First-principles data

| crystal | case | theory | remark | base-10 logarithm of the uptake rate on Ru(0001) relative to SiOCH at 150 °C |
|---|---|---|---|---|
| Ru(0001) (bare) versus SiOCH, represented by methylated amorphous SiO2 with 2.8 Si–CH3 and 1.4 OH per nm² | initial uptake of tricarbonyl(trimethylenemethane)ruthenium after the inhibitor 1,3-dimethylimidazol-2-ylidene (100 Pa; a layer with a one-molecule gap in each cell wherever it stays), at 10 Pa precursor | transition-state theory on optB88-vdW//r²SCAN+rVV10 (no better than guessing on published processes) | r2SCAN+rVV10 missed its lab check on sticking probabilities; first steps on ideal surfaces, not a film's selectivity; one patch of a glass that a learned potential made; the slab may have a lower form; this approach missed its lab check on selectivity; uptake on Ru(0001) is rough; uptake on SiOCH may be too low | 0.6 |